P solute at a symmetric Σ11 (332)/[1-10] tilt boundary in BCC Mo (interstitial, 4.3 solute atoms per nm²) was studied in PBEsol + Landauer transport (remark: the same calculation in r2SCAN missed its lab check on pure metals' clean boundaries; the solute changed the boundary's structure; may not be converged), where its segregation-induced change in GB specific resistance equals 0.297 fΩ m², its specific resistance (resistance × area) equals 1.18 fΩ m², its electron reflection coefficient R (mean) equals 59.6 % and its specific Landauer conductance (per unit area) equals 0.5038 ×10¹⁵ S/m².